Calculated properties

formula, space group, case, method, result
tetragonal Ti2MoAl5, P4/mmm, -, HSE03, density of states within about 0.4 eV of the Fermi level 0.440 states/eV per atom
rhombohedral SrLa2Rh9, R-3m, "neutral Rh vacancy (site 1 of 3), 36 atoms per supercell", HSE06 hybrid DFT, density of states within about 0.4 eV of the Fermi level 0.662 states/eV per atom
tetragonal TiNi2Si2, I4/mmm, -, r²SCAN+rVV10, density of states within about 0.4 eV of the Fermi level 0.654 states/eV per atom
LiZrMn2Se6, P-3m1, "neutral Se vacancy (next to 3 Mn), 30-atom cell", HSE06 hybrid DFT, density of states within about 0.4 eV of the Fermi level 0.204 states/eV per atom; spin polarisation near the Fermi level 96.34 %; net spin moment of the cell 23 μB; largest spin moment on one atom 4.214 μB
monoclinic Hf2ZrNbS8, Pm, "neutral S vacancy (site 1 of 8), 24 atoms per supercell", DFT-LDA, density of states within about 0.4 eV of the Fermi level 0.370 states/eV per atom
trigonal NbTi2Si3C6, P3m1, "substitutional In impurity at the Ti site (site 1 of 2), 1/6 substitution", AM05, density of states within about 0.4 eV of the Fermi level 0.198 states/eV per atom
Ba5Sb3, P63/mcm, "neutral Sb interstitial, 32-atom cell", vdW-DF2, density of states within about 0.4 eV of the Fermi level 0.245 states/eV per atom
trigonal Mg3RhAg2, P-3m1, "neutral Rh vacancy, 48 atoms per supercell", HSE03, density of states within about 0.4 eV of the Fermi level 0.284 states/eV per atom
trigonal AgCu3Al6, P3m1, "substitutional Sn impurity at the Al site (site 4 of 6), 1/24 substitution", SOGGA, density of states within about 0.4 eV of the Fermi level 0.287 states/eV per atom
rhombohedral TiMoC2, R3m, -, vdW-DF-C09, density of states within about 0.4 eV of the Fermi level 0.100 states/eV per atom
orthorhombic In5N2PAs2, Imm2, "neutral In vacancy (next to 2 As and 2 P), 30 atoms per supercell", r2SCAN meta-GGA, density of states within about 0.4 eV of the Fermi level 0.276 states/eV per atom
tetragonal WPt2Cu, P4/mmm, "neutral W on the Cu site, 32 atoms per supercell", DFT (PBEsol), density of states within about 0.4 eV of the Fermi level 0.539 states/eV per atom